According to r2SCAN+rVV10, MoF₆ adsorbate on a clean amorphous InGaZnO₄ substrate (coverage 0.86 per nm², intact) (remark: partly dissociated, with a bond stretched by over 18%; one small patch, and a learned potential made the glass; a bond of the surface opens) has a shortest bond from adsorbate F to surface Zn of 2.18 angstrom, a shortest bond from adsorbate F to surface Ga of 1.83 angstrom, a shortest bond from adsorbate Mo to surface O of 1.77 angstrom and a largest adsorption-induced change in Mo-F bond length of 0.456 angstrom.
At the r2SCAN+rVV10 level, a parallel bilayer of WS2 on MoS2 in AbA AbA stacking (sites lettered from the bottom, anions in capitals, strained to a common lattice) (remark: not checked against measurements) shows a ΔE_tot w.r.t. AbA BcB stacking of 66.45 meV per unit cell, an interlayer distance between facing atomic planes of 3.719 angstrom and an electrostatic potential difference (vacuum above minus vacuum below) of 13.4 mV.
According to r2SCAN meta-GGA, Si-terminated fluorite CoSi2(111) under a thin melt-quenched Al2O3 layer (layer of 51 atoms per nm², mean of 2 samples, cut with its top layer 0.77 Å above the next (Co) layer, 147 Å² surface cell) (remark: a learned potential made the layer) has an average Co-Al bonding distance, added atoms to substrate atoms of 2.55 angstrom, an average Si-Al bonding distance, added atoms to substrate atoms of 2.70 angstrom and an average Si-O bonding distance, added atoms to substrate atoms of 1.75 angstrom.
At the r2SCAN+rVV10 level, a Br atom (bonded to Hf; accepting 2 H bonds from O; one of 4 alike) of intact adsorbed HfBr4 on hydroxylated α-Al₂O₃(0001) slab carrying 15.3 bridging OH groups per square nanometer of surface (coverage 0.73 per nm²) shows an internuclear distance of the bromine-hafnium bond of 2.64 angstrom, a shortest d(H···A) of the accepted O–H···A hydrogen bonds of 2.45 angstrom and a height along the surface normal, measured from the adsorbate-free slab's topmost heavy atom of 2.8 angstrom.